optB88-vdW//rev-vdW-DF2 gives the reaction CC(O)CCHO* + O* → CC(O)CCO* + OH* on the Ir(100) surface (remark: not checked against measurements) a reaction energy (each species adsorbed separately) of 0.15 eV.
r²SCAN+rVV10 gives the reaction Ga-O + HBr → Ga-Br + H-O of one molecule with one Ga-O bond in InGaZnO$_{4}$ (amorphous) (at a representative 1.84 Å Ga–O bond, with the attacked Ga coordinated by 4 O, and the leaving O by 2 Ga and 1 Zn at 115° and 122° to that bond) (remark: this method missed its lab check on reaction energies; a learned potential made the glass; other bonds change too; the search is unsure in glasses with a metal; the molecule splits at another bond first; the attacked bond doesn't fully break) a reaction energy (from the free gas and the empty glass, negative if favourable) of 1.67 eV.
r²SCAN+rVV10 gives the reaction Si-O + H2S → Si-SH + H-O of one molecule with one Si-O bond in HfSiO$_{4}$ (amorphous) (3 typical bonds, averaged) (remark: this method missed its lab check on reaction energies; a learned potential made the glass; the search is unsure in glasses with a metal) a reaction energy (from the free gas and the empty glass, negative if favourable) of 1.32 eV.
PBE0-D3(BJ) on r²SCAN+rVV10 geometries gives the reaction Sr-O + HCl → Sr-Cl + H-O of one molecule with one Sr-O bond in SrTiO$_{3}$ (amorphous) (single typical site, bond length 2.5 Å, first shell of target Sr: 8 O, of leaving O: 1 Ti and 3 Sr, angles to the bond at O: 94°, 106°, 114°) (remark: the same calculation in r2SCAN+rVV10 missed its lab check on reaction energies; a learned potential made the glass; other bonds change too; the search is unsure in glasses with a metal; the molecule falls apart with no barrier; the attacked bond doesn't fully break) a reaction energy (from the free gas and the empty glass, negative if favourable) of -0.51 eV.
optB88-vdW//rev-vdW-DF2 gives the dissociation step *SiH$_{3}$N(CH$_{3}$)$_{2}$ → *N(CH$_{3}$)$_{2}$ + *SiH$_{3}$ on the (111) facet of Mo (remark: not checked against measurements) a reaction energy (each species adsorbed separately) of -1.24 eV.
r²SCAN+rVV10 gives the reaction O-H* + O-GaMe2* → (O)2GaMe* + CH4 (later ligand exchange; following O-H* + GaMe3 → O-GaMe2* + CH4; the grafted Ga is bonded to two O of the surface) on hydroxylated HfO$_{2}$(001) of the monoclinic phase, with 7.6 bridging OH groups per nm² (in-plane supercell area of 1.06 nm²) (remark: not checked against measurements) a reaction energy (to the separated products, at the best site found) of -0.32 eV.
rev-vdW-DF2 gives CF$_{3}$C(O)CHC(CF)O* dissociating to CF$_{2}$C(O)CHC(CF)O* + F* on Al/Cu-terminated θ-CuAl$_{2}$(101) (remark: not checked against measurements) a reaction energy (each species adsorbed separately) of -0.65 eV.
rev-vdW-DF2 predicts that loss of one H atom from adsorbed AlH$_{2}$(CH$_{3}$) to the surface, forming AlH(CH$_{3}$)* and H*, on Al-terminated Ni$_{2}$Al$_{3}$(10$\bar{1}$1) (remark: this method puts whole depositions too far uphill) has a reaction energy (each species adsorbed separately) of -0.04 eV.
r²SCAN+rVV10//rev-vdW-DF2 predicts that the decomposition of adsorbed Al(CH$_{3}$CH(CH$_{2}$)CH$_{3}$)Cl to adsorbed AlCl and CH$_{3}$CH(CH$_{2}$)CH$_{3}$ on the Al/Ru termination of RuAl(110) (remark: this method puts whole depositions too far uphill; the slab's lower magnetic state isn't used) has a reaction energy (each species adsorbed separately) of -0.29 eV.
r²SCAN+rVV10//rev-vdW-DF2 gives the splitting of SiHOCH$_{3}$* into CH$_{3}$O* and SiH* on the silicon-terminated (021) face of ZrSi$_{2}$ (c the shortest axis, b the longest) (remark: not checked against measurements) a reaction energy (each species adsorbed separately) of -0.90 eV.
r²SCAN+rVV10//rev-vdW-DF2 predicts that NH$_{3}$* → NH$_{2}$* + H* on acac-precovered Ru(10$\bar{1}$5) (1.8 acac/nm²) (1.69 nm² cell, acac: acetylacetonate) (remark: not checked against measurements) has a reaction energy (each species adsorbed separately) of -0.43 eV.
optB88-vdW//rev-vdW-DF2 predicts that the dissociation step *CHCCCHCO → *CHCCCH + *CO on the (100) facet of Rh (remark: not checked against measurements) has a reaction energy (each species adsorbed separately) of -0.87 eV.